Simulation summary

compound; system; method; remark; result
cubic yttrium sesquioxide; complex of N replacing O and an Y-site vacancy, charge +2, C1 symmetry, local vibrational mode: the highest of 3; r2SCAN; its lab check passed, but had no case like this; "harmonic vibrational frequency 1320 1/cm; harmonic vibrational frequency with the defect's ¹⁴N replaced by ¹⁵N 1298 1/cm"
O-vacancy defect close to the Al₂O₃-on-GaAs(001) interface (GaAs termination: Ga); 0.1 Å into the amorphous Al2O3 from interface 2, the lower cation-terminated (001) face of GaAs against Al2O3, at a site bonded to 1 Al + 2 Ga; HSE06; "one site in one model; one charge is only metastable; the glass itself may hold the carrier; this method missed its lab check"; "thermodynamic charge-state transition energy (-1/-2) measured from the valence band top of amorphous Al₂O₃ 4.38 eV; thermodynamic transition level (-1/-2), energy below the conduction band minimum of amorphous Al₂O₃ 1.06 eV"